{"compound": "InK2NaSb2", "space_group": "#72", "method": "r2SCAN+rVV10", "volume [Å^3/atom]": 33.7}
{"compound": "MgTi6Ru7", "space_group": "R-3", "system": "(13-41) surface", "method": "r²SCAN", "surface formation energy [J/m^2]": 2.87}